Ga2Y3N5 in R3m by MACE-MPA-0 (machine-learned potential) → cell volume per atom 16.0 Å^3/atom